With DFT-HSE06, we obtain for CsAsH [C2/m] an average volume per atom of 30.5 Å3/atom.

With r²SCAN0, we obtain for cadmium replacing zinc in B3 ZnO (1 in 16) a calculated maximum bandgap in the neighbourhood of the Fermi energy of 3.271 eV and a calculated occupied-unoccupied gap of 3.271 eV. Experiment gives undoped ZnO (zinc blende, F-43m) a band gap of 3.27 eV.

With DFT-r2SCAN, we obtain for neutral antisite ruthenium on the zirconium sublattice in RuZr4 [I4/m] (25-atom cell) a mean radial displacement of the defect's first coordination shell (positive outward) of -0.054 Å and a largest atomic shift in the host crystal of 0.215 Å.

With DFT-PBEsol, we obtain for the (11-20) surface of PrNaS2 [R-3m] (6.1 Å film) a net magnetization of 0.50 μ_B/atom.

With DFT-PBEsol, we obtain for calcium replacing magnesium in Ga5Mg [R32] (25% Ca) (remark: doubtful) a DOS within ~0.4 eV of EF of 0.369 states/eV per atom.

Calculations on YVO4 [Cmcm] with DFT-r2SCAN yield a unit-cell edge length a of 5.781 Å, a cell length b of 8.640 Å and a c of 7.164 Å.

With DFT (LDA), we obtain for Ga2InAs2Sb [Imm2] (remark: doubtful: it includes the strain energy of another functional's geometry) a ΔHf of -0.20 eV/atom.

With MS1, we obtain for neutral hydrogen at an interstitial site in Pd3As [P1] (32-atom cell, Pd-rich) (remark: doubtful: it includes the strain energy of another functional's geometry) a formation energy of 0.17 eV.

With BLYP, we obtain for the (0 0 1) surface of AlSr2O4 [I4/mmm] (12.4 Å film) (remark: doubtful: it includes the strain energy of another functional's geometry) a specific surface energy of 0.57 J/m^2.

With LAK, we obtain for a neutral Pb-on-Te antisite in Pb2STe [R-3m] (32-atom cell, from the pure elements) (remark: doubtful: it includes the strain energy of another functional's geometry) a formation energy of 2.33 eV.

Calculations on ordered ZnTe0.4S0.2Se0.4 [P1] with DFT-PBEsol yield a theoretical density of 5.403 g/cm3, a mean distance to the closest neighbouring atom of 2.423 Å, a unit-cell edge length a of 5.749 Å, a cell length b of 7.037 Å, a c of 7.039 Å and an average distance from S to its 4 nearest neighbors of 2.342 Å.

With DFT-HSE06, we obtain for a sheet of YI3 a calculated maximum bandgap in the neighbourhood of the Fermi energy of 2.893 eV and a calculated occupied-unoccupied gap of 2.893 eV.

With DFT-PBEsol, we obtain for PdPtFe3Mn [Pmm2] (remark: doubtful) a ΔHf of -0.04 eV/atom.

Calculations on lanthanum replacing barium (10-fold site) in Cr2Ba3O8 [R-3m] (1 in 6) with DFT-PBEsol yield a unit-cell edge length a of 5.672 Å, a c of 20.90 Å, an average bond length at the dopant site (10 nearest neighbors) of 2.762 Å and a volume change per atom of -1.966 %.

With optB86b-vdW, we obtain for iridium replacing indium (6-fold site) in In3Se4 [R-3m] (1 in 12) a DOS within ~0.4 eV of EF of 0.228 states/eV per atom.

With vdW-DF2, we obtain for neutral copper at an interstitial site in HgNO3I [Pnma] (48-atom cell) a net spin magnetisation per cell of 1 μB and a largest single-site spin moment (m_max) of 0.306 μB.